Relaxed structures from a DFT study of a Si dangling bond (backed by two Si and one O) near the interface of HfO2 on Si(001)

They can include metastable forms and reference structures, such as a clean host or a free molecule. Learned potentials proposed many of the starting structures, and made any amorphous part.

A reaction's end (FH5Hf39O91Si104), relaxed in r2SCAN:
240
Lattice="10.8885 0 0 0 10.8885 0 -0.3885 -0.5417 31.6355" pbc="T T T"
O 1.322 9.312 0.159
O 1.197 4.12 0.267
Si 7.643 8.353 0.364
Si 0.159 10.446 0.401
Si 5.369 10.694 0.422
Si 2.409 3.039 0.52
Si 7.451 3.146 0.72
Si 5.828 4.938 0.724
Si 10.873 5.157 0.651
Si 2.396 8.184 0.665
Si 1.245 1.276 1.66
Si 9.33 9.433 1.683
Si 6.552 1.302 1.834
Si 9.311 3.982 1.912
Si 3.979 4.056 1.915
Si 6.708 6.759 1.879
Si 3.938 9.462 1.854
Si 1.155 6.709 1.956
Si 10.734 2.557 3.125
Si 8.021 10.823 3.094
Si 2.56 -0.028 3.152
Si 5.288 8.083 3.204
Si 10.636 8.107 3.183
Si 5.226 2.613 3.268
Si 2.594 5.395 3.253
Si 8.06 5.43 3.276
Si 9.368 1.252 4.516
Si 1.2 3.966 4.506
Si 1.167 9.477 4.494
Si 6.674 9.466 4.505
Si 3.885 1.264 4.606
Si 6.638 4.018 4.55
Si 3.924 6.756 4.595
Si 9.396 6.755 4.634
Si 5.3 -0.096 5.894
Si 10.709 -0.088 5.897
Si 2.533 2.642 5.926
Si 8.015 2.635 5.873
Si 10.769 5.345 5.902
Si 5.276 5.367 5.924
Si 2.528 8.116 5.887
Si 7.996 8.115 5.92
Si 9.38 3.989 7.232
Si 3.92 9.441 7.242
Si 1.173 1.275 7.261
Si 6.654 1.275 7.254
Si 3.911 4.001 7.28
Si 1.217 6.719 7.272
Si 6.643 6.736 7.261
Si 9.363 9.451 7.285
Si 2.558 -0.087 8.582
Si 8.001 -0.081 8.642
Si 5.287 2.628 8.615
Si 10.719 2.641 8.617
Si 8.02 5.355 8.572
Si 5.264 8.076 8.611
Si 10.723 8.07 8.621
Si 2.568 5.364 8.652
Si 6.672 4.008 9.941
Si 3.899 1.259 9.954
Si 9.373 1.29 9.987
Si 1.188 3.988 9.995
Si 3.949 6.715 10.004
Si 9.36 6.688 9.961
Si 1.223 9.437 9.952
Si 6.612 9.433 9.982
Si -0.123 -0.078 11.302
Si 5.234 -0.091 11.334
Si 2.557 2.607 11.334
Si 8.02 2.675 11.326
Si 5.324 5.329 11.333
Si 7.958 8.013 11.299
Si 2.576 8.089 11.329
Si 10.717 5.354 11.35
Si 9.367 9.398 12.534
Si 6.594 1.335 12.614
Si 1.215 1.258 12.734
Si 3.958 3.949 12.661
Si 9.365 4.01 12.748
Si 1.24 6.703 12.667
Si 3.899 9.434 12.743
Si 6.648 6.662 12.753
Si 7.975 -0.106 13.776
Si 10.715 8.089 13.925
Si 2.634 5.317 13.994
Si 2.56 -0.085 14.149
Si 5.273 2.623 14.103
Si -0.116 2.663 14.082
Si 5.24 8.019 14.072
Si 8.012 5.325 14.178
Si 9.274 1.213 15.17
Si 6.691 9.461 15.188
Si 1.319 4.002 15.435
Si 9.506 6.715 15.39
Si 1.134 9.384 15.396
Si 3.964 1.236 15.544
Si 3.88 6.673 15.482
Si 6.558 4.012 15.569
Si 8.201 8.287 16.49
Si 10.371 10.593 16.541
Si 7.676 2.18 16.567
Si 0.408 5.791 16.646
Si 2.01 7.575 16.588
Si 5.551 -0.089 16.728
Si 2.895 2.897 16.859
Si 5.016 5.244 17.014
O 6.685 1.036 17.22
O 9.219 9.496 17.191
O 3.982 4.008 17.447
O 7.249 7.512 17.532
F 8.549 2.717 17.812
H 7.879 4.393 17.887
O 10.629 0.475 17.975
H 2.281 7.956 17.993
O 5.032 9.872 17.991
O 0.188 5.274 18.149
H 7.842 5.981 18.092
O 2.394 2.29 18.289
O 5.44 5.941 18.41
O 8.032 5.106 18.521
Hf 5.975 8.011 19.085
Hf 9.213 10.38 19.274
Hf 0.99 1.448 19.489
O 7.687 9.147 19.475
O 3.89 7.922 19.624
O 1.691 10.345 19.578
O 10.579 2.876 19.824
Hf 3.677 10.019 19.758
O 8.095 1.022 19.93
Hf 10.206 4.953 19.911
O 9.327 6.672 19.919
O 4.408 1.038 20.027
O 5.969 3.074 19.955
Hf 3.957 3.162 20.262
O 10.16 9.004 20.268
O 2.49 4.563 20.494
Hf 6.793 4.861 20.501
O 6.774 6.968 20.551
O 5.472 9.645 20.695
O 10.498 0.503 20.812
O 8.599 3.981 20.808
Hf 6.317 0.779 20.886
O 2.119 1.992 21.089
O 4.807 5.064 21.08
Hf 3.306 6.62 21.144
Hf 8.548 7.94 21.142
Hf 9.214 2.131 21.414
Hf 0.851 9.643 21.492
O 0.374 5.292 21.577
O 1.503 7.693 21.595
O 2.959 10.091 21.688
O 7.497 10.142 21.991
O 7.278 2.042 22.207
O 4.067 2.903 22.286
Hf 1.657 3.835 22.315
O 4.517 7.601 22.293
O 9.098 6.376 22.481
O -0.208 2.87 22.613
O 6.864 4.951 22.553
O 5.233 0.5 22.73
Hf 3.204 0.904 22.781
O 10.085 8.758 22.759
Hf 5.646 9.133 22.839
O 3.012 5.473 22.954
Hf 0.131 6.781 23.003
O 7.376 8.049 23.209
O 1.025 -0.245 23.312
Hf 4.992 4.575 23.278
O 9.206 0.831 23.429
O 2.036 2.277 23.713
Hf 8.574 9.822 23.733
Hf 7.809 6.071 24.03
Hf 0.193 1.506 24.123
Hf 6.755 1.54 24.116
O 0.846 5.08 24.088
O 1.606 7.775 24.354
O 3.283 -0.221 24.523
O 5.966 3.295 24.477
O 5.699 6.047 24.548
O 6.653 10.409 24.555
O 4.916 8.624 24.781
O 9.934 6.711 24.865
Hf 2.584 6.042 24.975
O 3.638 4.293 25.115
O 8.521 4.488 25.235
Hf 1.645 9.615 25.294
O 5.086 1.385 25.617
O 0.233 2.901 25.564
O 8.892 9.677 25.706
O 0.724 0.441 25.835
O 7.988 1.576 25.777
Hf 10.494 4.848 25.786
O 7.628 7.137 25.834
Hf 4.773 10.326 25.931
Hf 5.648 7.295 26.135
Hf 4.37 3.049 26.431
O 3.631 6.874 26.517
O 1.384 5.704 26.574
Hf 9.397 7.815 26.581
O 0.341 8.742 26.764
O 3.041 9.522 26.817
Hf 7.775 3.34 26.853
O 5.921 4.253 26.92
O 6.205 9.23 27.079
Hf 7.996 -0.086 27.307
Hf 0.463 1.87 27.383
O 2.489 2.744 27.363
O 9.752 3.427 27.373
O 9.863 6.038 27.53
O 9.799 0.543 27.885
O 4.479 0.361 27.963
O 7.069 1.742 28.018
Hf 2.312 6.709 28.147
O 6.107 6.77 28.129
O 8.872 8.947 28.218
O 1.418 0.26 28.577
O 3.657 5.331 28.709
Hf -0.084 9.761 28.693
O 4.721 2.992 28.77
O 7.809 4.359 28.766
Hf 3.11 9.965 28.832
Hf 5.846 4.929 28.902
Hf 10.065 4.665 29.033
O 1.629 8.502 29.029
O 0.511 3.018 29.112
O 6.928 -0.398 29.201
Hf 2.489 3.659 29.173
O 1.177 5.408 29.206
Hf 6.361 8.521 29.19
Hf 5.625 1.206 29.293
O 4.376 8.48 29.264
O 7.488 7.344 30.47
O 10.197 10.231 30.532
O 4.431 -0.017 30.667
O 2.778 2.415 30.721
O 5.336 4.856 30.816
H 7.271 2.271 30.876
O 9.757 5.114 30.94
H 2.653 6.969 31.14
O 6.101 9.006 31.568

A reaction's end (FH5Hf39O91Si104), relaxed in r2SCAN:
240
Lattice="10.8885 0 0 0 10.8885 0 -0.3885 -0.5417 31.6355" pbc="T T T"
O 1.335 9.347 0.152
O 1.2 4.152 0.262
Si 7.646 8.372 0.382
Si 0.16 10.47 0.403
Si 5.373 10.707 0.423
Si 2.4 3.062 0.543
Si 10.868 5.183 0.645
Si 7.447 3.173 0.728
Si 5.825 4.964 0.724
Si 2.397 8.213 0.677
Si 1.232 1.308 1.676
Si 9.33 9.467 1.694
Si 6.543 1.331 1.839
Si 9.307 4.018 1.918
Si 3.973 4.094 1.924
Si 6.698 6.787 1.889
Si 3.935 9.495 1.866
Si 1.141 6.743 1.958
Si 8.019 -0.025 3.106
Si 10.728 2.598 3.142
Si 2.557 0.011 3.164
Si 5.287 8.12 3.218
Si 10.634 8.145 3.197
Si 5.222 2.651 3.277
Si 2.587 5.438 3.263
Si 8.056 5.466 3.287
Si 9.358 1.298 4.534
Si 1.194 4.013 4.525
Si 1.163 9.521 4.509
Si 6.669 9.51 4.52
Si 3.877 1.31 4.62
Si 6.632 4.06 4.563
Si 3.916 6.802 4.611
Si 9.387 6.799 4.649
Si 5.294 -0.047 5.91
Si 10.706 -0.039 5.914
Si 2.53 2.692 5.946
Si 8.008 2.685 5.893
Si 5.274 5.415 5.94
Si 10.764 5.397 5.925
Si 2.525 8.168 5.905
Si 7.992 8.166 5.939
Si 1.165 1.33 7.282
Si 6.644 1.328 7.274
Si 9.368 4.046 7.255
Si 3.908 4.056 7.302
Si 1.214 6.779 7.295
Si 6.637 6.792 7.281
Si 3.912 9.498 7.265
Si 9.358 9.505 7.305
Si 2.552 -0.025 8.61
Si 5.283 2.687 8.643
Si 10.711 2.702 8.637
Si 8.017 5.422 8.602
Si 5.257 8.133 8.633
Si 10.722 8.134 8.649
Si 7.996 -0.021 8.662
Si 2.568 5.428 8.674
Si 3.887 1.329 9.987
Si 9.362 1.356 10.01
Si 1.178 4.06 10.01
Si 6.663 4.076 9.969
Si 3.946 6.777 10.039
Si 9.368 6.752 9.997
Si 1.215 9.507 9.989
Si 6.607 9.493 9.998
Si -0.133 0.004 11.338
Si 7.958 8.083 11.32
Si 5.233 -0.027 11.351
Si 2.539 2.696 11.358
Si 8.027 2.76 11.352
Si 5.318 5.389 11.378
Si 10.731 5.42 11.395
Si 2.564 8.149 11.363
Si 6.578 1.432 12.613
Si 9.353 9.476 12.564
Si 3.915 4.035 12.713
Si 1.244 6.771 12.736
Si 1.185 1.378 12.769
Si 9.379 4.082 12.799
Si 6.677 6.714 12.779
Si 3.892 9.499 12.757
Si 7.977 0.021 13.773
Si 10.679 8.144 13.963
Si 2.538 0.015 14.122
Si 5.251 2.7 14.111
Si 2.642 5.408 14.119
Si 5.253 8.068 14.06
Si -0.111 2.776 14.193
Si 8.048 5.397 14.241
Si 6.687 9.544 15.114
Si 9.24 1.312 15.233
Si 1.13 9.482 15.349
Si 3.932 1.298 15.541
Si 9.55 6.769 15.508
Si 6.579 4.04 15.565
Si 1.307 4.144 15.62
Si 3.983 6.752 15.576
Si 8.152 8.363 16.432
Si 10.356 -0.239 16.519
Si 7.576 2.196 16.638
Si 2.121 7.773 16.568
Si 5.471 -0.118 16.685
Si 2.948 2.976 16.917
Si 0.521 6.037 16.853
Si 5.165 5.256 17.094
O 6.557 1.015 17.187
O 9.2 9.544 17.18
O 7.041 7.731 17.391
O 4.049 4.075 17.533
F 9.362 4.684 17.831
H 2.371 8.297 17.928
O 10.641 0.484 17.979
H 8.672 3.499 18.004
O 4.978 9.842 17.977
O 8.13 2.663 18.081
O 2.489 2.304 18.351
O 0.551 5.899 18.474
O 5.726 5.869 18.519
H 6.669 2.837 19.079
Hf 5.963 8.016 19.051
Hf 9.255 10.28 19.253
Hf 1.008 1.433 19.457
O 7.68 9.103 19.468
O 1.674 10.317 19.55
O 3.863 7.852 19.602
O 6.024 3.277 19.675
Hf 10.173 4.981 19.745
Hf 3.654 9.977 19.71
O -0.217 2.94 19.807
O 8.085 0.873 19.94
O 8.651 6.309 19.893
O 4.535 0.996 20.003
Hf 3.982 3.116 20.244
O 10.122 8.809 20.257
O 2.503 4.479 20.484
Hf 6.887 5.106 20.467
O 8.518 3.878 20.594
O 5.396 9.539 20.697
O 10.492 0.45 20.756
O 6.542 7.177 20.799
Hf 6.354 0.492 20.924
O 4.836 4.997 21.037
O 2.168 1.945 21.055
Hf 3.258 6.534 21.092
Hf 8.445 7.912 21.199
Hf 9.159 2.119 21.31
O 0.313 5.296 21.492
Hf 0.838 9.591 21.471
O 1.495 7.654 21.584
O 2.93 10.075 21.649
O 7.51 9.907 21.958
O 7.25 1.922 22.131
O 4.222 2.77 22.235
Hf 1.553 3.798 22.232
O 4.353 7.512 22.356
O 6.896 4.963 22.495
O 9.099 6.358 22.451
O 10.596 2.813 22.574
O 5.257 0.314 22.747
Hf 3.233 0.852 22.765
O 10.082 8.725 22.773
Hf 5.618 8.926 22.823
O 2.998 5.33 22.905
Hf 0.126 6.747 22.987
Hf 5.029 4.492 23.227
O 1.012 -0.301 23.283
O 7.394 7.966 23.311
O 9.151 0.756 23.434
O 2.009 2.245 23.619
Hf 8.572 9.748 23.79
O 0.824 5.022 24.032
Hf 7.825 6 24.047
Hf 0.179 1.444 24.074
Hf 6.797 1.482 24.087
O 1.617 7.702 24.341
O 6.102 3.274 24.397
O 3.263 -0.252 24.522
O 5.707 5.994 24.521
O 6.692 10.364 24.599
O 4.922 8.578 24.767
Hf 2.602 5.95 24.917
O 9.924 6.651 24.851
O 3.68 4.202 25.086
O 8.544 4.417 25.215
Hf 1.645 9.547 25.287
O 0.245 2.83 25.529
O 5.086 1.377 25.55
O 8.921 9.593 25.732
O 0.698 0.372 25.796
O 8.006 1.519 25.772
Hf 10.507 4.772 25.762
O 7.633 7.028 25.879
Hf 4.797 10.299 25.889
Hf 5.649 7.236 26.132
Hf 4.339 2.978 26.458
O 1.402 5.613 26.52
O 3.633 6.798 26.471
Hf 9.408 7.733 26.598
Hf 7.766 3.285 26.826
O 0.362 8.655 26.761
O 3.065 9.457 26.789
O 5.904 4.185 26.903
O 6.203 9.171 27.062
Hf 7.994 -0.141 27.297
O 9.751 3.354 27.344
Hf 0.451 1.802 27.359
O 2.471 2.684 27.362
O 9.89 5.956 27.512
O 4.483 0.334 27.916
O 9.8 0.472 27.876
O 7.07 1.694 27.999
Hf 2.293 6.642 28.096
O 6.087 6.72 28.132
O 8.883 8.874 28.228
O 1.42 0.199 28.544
O 7.807 4.312 28.738
O 3.641 5.275 28.676
Hf -0.081 9.702 28.705
O 4.71 2.944 28.777
Hf 3.119 9.908 28.79
Hf 5.834 4.875 28.89
Hf 10.051 4.59 29.022
O 1.646 8.442 29.008
O 0.493 2.948 29.102
O 6.934 -0.443 29.176
Hf 2.463 3.611 29.175
O 1.165 5.347 29.169
Hf 6.376 8.476 29.189
Hf 5.623 1.158 29.276
O 4.399 8.466 29.274
O 7.498 7.343 30.493
O 10.201 10.232 30.524
O 4.444 -0.02 30.652
O 2.764 2.407 30.741
O 5.342 4.858 30.803
H 7.26 2.293 30.881
O 9.758 5.104 30.914
H 2.656 6.989 31.158
O 6.107 9.02 31.574

A reaction's end (FH5Hf39O91Si104), relaxed in r2SCAN:
240
Lattice="10.8885 0 0 0 10.8885 0 -0.3885 -0.5417 31.6355" pbc="T T T"
O 1.309 9.31 0.153
O 1.19 4.116 0.259
Si 7.627 8.346 0.359
Si 0.15 10.449 0.399
Si 5.347 10.682 0.42
Si 2.405 3.039 0.515
Si 7.438 3.144 0.716
Si 5.817 4.937 0.723
Si 10.87 5.156 0.651
Si 2.381 8.183 0.666
Si 1.238 1.277 1.659
Si 9.316 9.433 1.673
Si 6.535 1.298 1.823
Si 9.301 3.981 1.905
Si 3.968 4.058 1.915
Si 6.696 6.757 1.88
Si 3.921 9.458 1.859
Si 1.144 6.707 1.959
Si 10.725 2.557 3.122
Si 8.007 10.822 3.088
Si 2.547 -0.027 3.155
Si 5.277 8.081 3.206
Si 10.621 8.108 3.18
Si 5.214 2.611 3.264
Si 2.585 5.395 3.256
Si 8.05 5.427 3.274
Si 9.355 1.251 4.512
Si 1.189 3.966 4.508
Si 6.627 4.016 4.548
Si 1.153 9.476 4.495
Si 6.663 9.468 4.504
Si 3.874 1.265 4.607
Si 3.913 6.756 4.599
Si 9.383 6.755 4.634
Si 5.29 -0.095 5.896
Si 10.695 -0.088 5.897
Si 2.522 2.643 5.928
Si 8.004 2.633 5.872
Si 10.757 5.346 5.904
Si 5.267 5.365 5.926
Si 2.516 8.117 5.889
Si 7.984 8.117 5.92
Si 9.368 3.989 7.233
Si 3.908 9.443 7.243
Si 1.16 1.276 7.261
Si 6.644 1.276 7.257
Si 3.901 4.002 7.284
Si 1.206 6.719 7.276
Si 6.631 6.74 7.262
Si 9.351 9.451 7.287
Si 2.547 -0.084 8.583
Si 7.99 -0.08 8.647
Si 5.278 2.63 8.62
Si 10.707 2.642 8.619
Si 8.01 5.36 8.572
Si 5.251 8.078 8.614
Si 10.711 8.071 8.626
Si 2.557 5.365 8.658
Si 6.661 4.018 9.941
Si 3.888 1.261 9.959
Si 9.364 1.291 9.992
Si 1.175 3.987 9.999
Si 3.935 6.719 10.012
Si 9.351 6.687 9.969
Si 1.213 9.439 9.954
Si 6.6 9.434 9.986
Si -0.13 -0.079 11.308
Si 5.222 -0.09 11.339
Si 2.545 2.61 11.338
Si 8.014 2.689 11.321
Si 5.312 5.335 11.341
Si 7.944 8.011 11.303
Si 2.559 8.092 11.339
Si 10.711 5.353 11.362
Si 9.357 9.393 12.534
Si 6.577 1.359 12.598
Si 1.21 1.258 12.744
Si 3.938 3.96 12.666
Si 1.228 6.707 12.687
Si 9.359 4.011 12.76
Si 6.635 6.666 12.766
Si 3.886 9.432 12.752
Si 7.968 -0.08 13.737
Si 10.685 8.076 13.947
Si 2.634 5.332 14.022
Si 5.263 2.643 14.097
Si -0.117 2.66 14.095
Si 5.225 8.021 14.089
Si 2.552 -0.088 14.165
Si 7.997 5.323 14.189
Si 6.684 9.502 15.142
Si 9.262 1.203 15.158
Si 9.476 6.702 15.427
Si 1.125 9.365 15.405
Si 3.974 1.244 15.542
Si 1.316 4.01 15.454
Si 3.895 6.663 15.538
Si 6.562 3.994 15.571
Si 8.152 8.31 16.451
Si 10.349 10.575 16.525
Si 7.712 2.204 16.578
Si 1.992 7.556 16.613
Si 5.576 -0.066 16.73
Si 0.377 5.775 16.682
Si 2.914 2.903 16.858
Si 5.074 5.21 17.053
O 6.717 1.042 17.241
O 9.186 9.494 17.191
O 7.059 7.65 17.413
O 4.011 3.984 17.505
O 8.668 2.832 17.748
O 10.616 0.456 17.967
H 2.232 7.964 18.016
O 5.03 9.905 17.996
H 8.303 3.686 18.115
O 0.146 5.245 18.184
O 2.394 2.283 18.284
O 5.498 5.866 18.475
F 7.983 4.953 18.709
H 9.813 2.691 18.782
Hf 5.998 7.959 19.061
Hf 9.184 10.374 19.258
Hf 1.049 1.346 19.463
O 10.457 2.808 19.547
O 7.686 9.119 19.476
O 1.705 10.318 19.535
O 3.909 7.905 19.603
Hf 3.711 9.993 19.729
O 9.351 6.734 19.894
O 4.354 1.046 20.033
O 8.09 1.018 19.96
O 5.973 2.999 20.046
Hf 10.154 5.034 19.956
Hf 3.935 3.172 20.219
O 10.146 9.04 20.284
O 2.491 4.586 20.488
Hf 6.808 4.84 20.461
O 6.796 6.955 20.576
O 5.47 9.677 20.704
O 10.525 0.529 20.801
Hf 6.275 0.827 20.88
O 8.644 3.944 20.879
O 2.07 2.034 21.049
O 4.816 5.061 21.052
Hf 3.317 6.62 21.125
Hf 8.522 7.966 21.156
Hf 9.174 2.078 21.48
Hf 0.843 9.631 21.502
O 0.389 5.284 21.58
O 1.501 7.691 21.581
O 2.934 10.099 21.66
O 7.513 10.123 21.983
O 7.27 2.02 22.253
O 4.009 2.929 22.262
Hf 1.7 3.846 22.328
O 4.526 7.612 22.276
O -0.166 2.847 22.538
O 6.869 4.935 22.545
O 9.107 6.373 22.46
O 5.218 0.514 22.725
Hf 3.193 0.893 22.765
O 10.096 8.761 22.775
Hf 5.657 9.137 22.832
O 3.027 5.501 22.946
Hf 0.137 6.78 23
Hf 4.992 4.589 23.248
O 7.389 8.045 23.215
O 1.034 -0.237 23.306
O 9.23 0.834 23.415
O 2.048 2.274 23.713
Hf 8.576 9.825 23.737
Hf 7.815 6.056 24.015
Hf 0.209 1.52 24.113
O 0.859 5.082 24.086
Hf 6.722 1.535 24.153
O 1.606 7.786 24.342
O 3.291 -0.224 24.509
O 5.889 3.281 24.477
O 5.709 6.04 24.536
O 6.65 10.401 24.535
O 4.921 8.615 24.777
O 9.939 6.707 24.857
Hf 2.594 6.062 24.976
O 3.619 4.31 25.105
O 8.526 4.479 25.236
Hf 1.642 9.62 25.289
O 5.095 1.363 25.648
O 0.234 2.911 25.55
O 8.876 9.68 25.71
O 0.728 0.453 25.821
O 7.98 1.577 25.778
Hf 10.505 4.859 25.787
O 7.641 7.126 25.825
Hf 4.76 10.306 25.94
Hf 5.666 7.286 26.127
Hf 4.386 3.066 26.398
O 3.647 6.882 26.514
O 1.393 5.73 26.575
Hf 9.4 7.817 26.579
O 0.335 8.758 26.745
O 3.028 9.528 26.815
Hf 7.798 3.338 26.876
O 5.944 4.249 26.914
O 6.201 9.216 27.078
Hf 8 -0.094 27.324
O 2.504 2.744 27.346
Hf 0.477 1.876 27.376
O 9.776 3.437 27.373
O 9.871 6.044 27.53
O 9.805 0.551 27.877
O 4.485 0.336 27.975
O 7.085 1.734 28.035
O 6.118 6.76 28.122
Hf 2.347 6.722 28.156
O 8.883 8.951 28.216
O 1.423 0.265 28.569
O 3.681 5.322 28.691
Hf -0.082 9.766 28.692
O 4.734 2.982 28.761
O 7.823 4.353 28.77
Hf 3.103 9.969 28.847
Hf 5.858 4.921 28.904
Hf 10.1 4.674 29.037
O 1.616 8.507 29.023
O 0.534 3.02 29.105
O 6.921 -0.417 29.204
Hf 2.514 3.653 29.161
O 1.204 5.411 29.202
O 4.333 8.431 29.229
Hf 6.326 8.507 29.192
Hf 5.628 1.198 29.296
O 7.466 7.336 30.462
O 10.198 10.244 30.526
O 4.405 -0.05 30.649
O 2.785 2.416 30.718
O 5.331 4.853 30.811
H 7.254 2.272 30.868
O 9.767 5.125 30.934
H 2.64 6.97 31.14
O 6.071 8.989 31.555

A reaction's end (FH5Hf39O91Si104), relaxed in r2SCAN:
240
Lattice="10.8885 0 0 0 10.8885 0 -0.3885 -0.5417 31.6355" pbc="T T T"
O 1.339 9.34 0.152
O 1.202 4.139 0.267
Si 7.646 8.373 0.37
Si 0.168 10.468 0.39
Si 5.37 10.704 0.42
Si 2.417 3.064 0.526
Si 10.879 5.181 0.642
Si 7.455 3.171 0.721
Si 5.836 4.965 0.713
Si 2.403 8.209 0.673
Si 1.246 1.303 1.661
Si 9.335 9.465 1.681
Si 6.548 1.329 1.83
Si 9.313 4.015 1.911
Si 3.984 4.094 1.915
Si 6.706 6.785 1.883
Si 3.938 9.49 1.865
Si 1.151 6.737 1.956
Si 8.024 -0.03 3.095
Si 10.736 2.591 3.128
Si 2.559 0.005 3.159
Si 5.292 8.113 3.213
Si 10.637 8.14 3.187
Si 5.228 2.647 3.269
Si 2.597 5.431 3.258
Si 8.061 5.46 3.28
Si 9.366 1.291 4.524
Si 1.201 4.004 4.513
Si 1.165 9.512 4.504
Si 6.675 9.505 4.511
Si 3.883 1.304 4.611
Si 6.638 4.053 4.557
Si 3.922 6.794 4.608
Si 9.393 6.792 4.64
Si 5.3 -0.054 5.901
Si 10.708 -0.049 5.907
Si 2.534 2.684 5.936
Si 8.014 2.676 5.887
Si 5.279 5.405 5.935
Si 10.768 5.386 5.911
Si 2.527 8.158 5.903
Si 7.995 8.157 5.927
Si 9.377 4.037 7.248
Si 1.171 1.32 7.271
Si 6.65 1.319 7.268
Si 3.911 4.044 7.294
Si 1.212 6.761 7.288
Si 6.641 6.785 7.273
Si 3.918 9.49 7.256
Si 9.359 9.492 7.297
Si 2.558 -0.033 8.6
Si 5.286 2.676 8.636
Si 10.717 2.687 8.629
Si 8.024 5.416 8.591
Si 5.26 8.124 8.626
Si 10.718 8.117 8.641
Si 7.996 -0.038 8.655
Si 2.567 5.408 8.667
Si 3.895 1.314 9.985
Si 9.369 1.334 9.998
Si 1.187 4.031 10.01
Si 6.671 4.071 9.952
Si 9.362 6.742 10.002
Si 3.94 6.767 10.022
Si 1.218 9.491 9.965
Si 6.605 9.482 10.001
Si -0.125 -0.026 11.322
Si 8.026 2.738 11.325
Si 2.563 8.144 11.346
Si 7.95 8.077 11.334
Si 5.229 -0.044 11.361
Si 2.547 2.664 11.37
Si 5.318 5.385 11.352
Si 10.733 5.398 11.38
Si 6.585 1.42 12.607
Si 9.359 9.472 12.57
Si 3.938 4.029 12.692
Si 1.245 6.761 12.706
Si 1.201 1.31 12.771
Si 9.387 4.039 12.767
Si 6.63 6.723 12.781
Si 3.878 9.481 12.77
Si 7.987 0.025 13.782
Si 10.683 8.118 13.953
Si 5.252 2.683 14.102
Si 2.669 5.422 14.069
Si 5.216 8.081 14.113
Si 2.533 -0.048 14.186
Si -0.095 2.72 14.151
Si 8.017 5.361 14.161
Si 6.683 9.575 15.125
Si 9.274 1.279 15.263
Si 9.464 6.736 15.419
Si 1.109 9.389 15.425
Si 1.376 4.084 15.492
Si 6.576 4.054 15.535
Si 3.961 1.285 15.554
Si 3.93 6.737 15.625
Si 8.084 8.311 16.42
Si 7.631 2.283 16.633
Si 10.299 10.53 16.566
Si 5.552 -0.035 16.724
Si 0.345 5.832 16.716
Si 1.98 7.601 16.673
Si 2.986 2.961 16.92
Si 5.183 5.248 17.082
O 9.133 9.443 17.188
O 6.644 1.121 17.256
O 6.927 7.652 17.307
O 0.171 2.668 17.544
O 4.103 4.048 17.516
H 10.106 2.503 17.596
H 0.217 3.622 17.822
F 8.387 2.948 17.91
O 5.011 9.91 17.963
O 10.566 0.29 18.054
H 2.169 8.05 18.071
O -0.022 5.231 18.201
O 2.579 2.354 18.4
O 5.745 5.771 18.53
Hf 5.961 7.994 19.047
Hf 9.202 10.23 19.341
Hf 0.97 1.473 19.371
O 7.702 8.965 19.404
O 1.695 10.38 19.523
O 3.898 7.899 19.577
Hf 3.678 10.023 19.71
O 8.552 6.173 19.807
O 8.086 0.919 19.898
O 4.357 1.051 19.994
O 10.618 2.903 20.01
O 5.972 3.02 20.031
Hf 10.066 4.907 20.057
Hf 3.929 3.159 20.187
O 10.109 8.747 20.317
Hf 6.807 4.951 20.446
O 2.478 4.57 20.471
O 5.492 9.717 20.633
O 8.495 3.804 20.72
O 10.492 0.403 20.765
Hf 6.261 0.895 20.806
O 6.504 7.126 20.761
O 2.076 1.974 21.047
O 4.806 5.068 21.05
Hf 3.32 6.624 21.137
Hf 8.364 7.861 21.18
Hf 9.231 2.018 21.437
Hf 0.859 9.624 21.465
O 0.375 5.322 21.563
O 1.518 7.68 21.57
O 2.948 10.067 21.633
O 7.637 9.909 21.876
O 7.308 1.952 22.217
O 4.041 2.883 22.236
Hf 1.65 3.805 22.261
O 4.409 7.67 22.337
O 9.143 6.348 22.386
O 6.886 4.946 22.503
O -0.246 2.872 22.646
O 5.243 0.466 22.665
Hf 3.197 0.881 22.723
Hf 5.691 9.111 22.755
O 3.024 5.438 22.927
O 10.19 8.758 22.86
Hf 0.169 6.803 23.007
Hf 5 4.536 23.217
O 7.42 7.971 23.238
O 1.083 -0.227 23.259
O 9.255 0.77 23.388
O 2.047 2.269 23.676
Hf 8.625 9.773 23.721
Hf 7.835 6.014 24.011
Hf 0.227 1.495 24.111
Hf 6.765 1.499 24.115
O 0.864 5.067 24.069
O 1.643 7.748 24.343
O 5.947 3.253 24.425
O 6.688 10.361 24.433
O 3.306 -0.238 24.494
O 5.729 6 24.513
O 9.927 6.673 24.829
O 4.972 8.599 24.754
Hf 2.614 6.003 24.947
O 3.656 4.257 25.09
O 8.549 4.429 25.213
Hf 1.668 9.593 25.265
O 5.14 1.333 25.616
O 0.282 2.879 25.564
O 8.877 9.632 25.708
O 0.736 0.408 25.812
O 8.006 1.53 25.76
Hf 10.523 4.817 25.763
O 7.655 7.056 25.834
Hf 4.782 10.277 25.902
Hf 5.679 7.26 26.095
Hf 4.401 3.015 26.394
O 3.664 6.844 26.487
O 1.412 5.678 26.551
Hf 9.412 7.782 26.568
O 0.355 8.714 26.734
O 3.056 9.496 26.792
Hf 7.811 3.3 26.854
O 5.953 4.206 26.897
O 6.236 9.207 27.051
Hf 8.019 -0.125 27.311
O 2.529 2.704 27.347
Hf 0.495 1.838 27.375
O 9.783 3.391 27.364
O 9.896 6.003 27.507
O 4.501 0.326 27.949
O 9.828 0.508 27.868
O 7.103 1.709 28.015
Hf 2.345 6.683 28.118
O 6.129 6.742 28.108
O 8.901 8.907 28.214
O 1.443 0.23 28.562
O 7.836 4.334 28.748
O 3.689 5.302 28.677
Hf -0.061 9.728 28.683
O 4.751 2.964 28.767
Hf 3.131 9.939 28.819
Hf 5.869 4.901 28.882
Hf 10.106 4.64 29.018
O 1.65 8.472 29.005
O 0.548 2.99 29.097
O 6.946 -0.434 29.192
Hf 2.527 3.633 29.153
O 1.213 5.382 29.184
O 4.39 8.448 29.244
Hf 6.373 8.488 29.172
Hf 5.644 1.175 29.277
O 7.495 7.351 30.479
O 10.214 10.234 30.513
O 4.433 -0.031 30.648
O 2.795 2.428 30.732
O 5.362 4.868 30.798
H 7.278 2.292 30.878
O 9.78 5.122 30.914
H 2.667 6.987 31.155
O 6.099 9.015 31.574
